DFT results

Q: What does DFT (PBEsol) give for rhombohedral Lu₂Zn₁₇ (space group R-3m) (biaxial ε∥ = +1.6%, (0001) plane)?
A: The density of states within about 0.4 eV of the Fermi energy is 0.233 states/eV per atom, the E(ε) − E(0) is 4.889 meV/atom and the direction-averaged in-plane stress σip (positive for tension) is 3.161 GPa.

Q: What does hybrid DFT (HSE06) give for monoclinic In₄PAs₃ (space group Pc) (remark: doubtful: it includes the strain energy of another functional's geometry)?
A: The energy relative to the ordered Pmm2 structure is -0.111 meV/atom.

Q: What does PET-OMAD-S+D3(BJ) (machine-learned potential) give for GaAl6NAs6 (space group Imm2)?
A: The VRH shear modulus G is 39.78 GPa, the aggregate Young's modulus Y (VRH) is 102.7 GPa, the Poisson's ratio (Voigt–Reuss–Hill average) is 0.291, the estimated Vickers hardness (empirical correlation) is 6.006 GPa, the longitudinal sound velocity vl (polycrystalline) is 5.699 km/s and the polycrystalline shear wave velocity is 3.096 km/s.

Q: What does DFT (PBEsol) give for monoclinic RuNiGe₂ (space group P2₁) (biaxial ε∥ = -0.8%, (010) plane) (remark: doubtful)?
A: The density of states within about 0.2 eV of the Fermi energy is 0.187 states/eV per atom.

Task: estimate the PBE+D3(BJ) result for rocksalt AgCl (space group Fm-3m) (biaxial ε∥ = +0.8%, (111) plane).
Answer: lowest q = 0 optical phonon frequency ν_opt (minus sign if imaginary) 111.9 cm⁻¹

Task: estimate the DFT (PBEsol) result for orthorhombic Pt₄Ni₂Ge₃ (space group Amm2) (-0.5% strain applied along the [001] axis).
Answer: density of states within about 0.2 eV of the Fermi energy 0.268 states/eV per atom, E(ε) − E(0) 0.073 meV/atom and uniaxial tensile stress (negative in compression) -0.412 GPa

Q: What does PET-OMAD-S (machine-learned potential) give for hexagonal TaNb₃N₄ (space group P-6m2) (-1.5% strain applied along the [0001] axis)?
A: The volume is 10.6 A^3/atom.

Q: What does SevenNet-0 (machine-learned potential) give for Pb2RuSnO6 (space group I4/m)?
A: The volume is 13.4 A^3/atom.